gaseous Co(SiH3)(CO)3⁺, doublet, cation of: tricarbonyl(silyl)cobalt
functional: ωB97X-D3(BJ)
Co-Si distance: 2.392 Å
shortest Co-C distance (center to ligand): 1.852 Å
longest Co-C distance (center to ligand): 1.942 Å
smallest C-Co-C angle: 99 degrees
largest C-Co-C angle: 161 degrees
smallest C-Co-Si angle: 80 degrees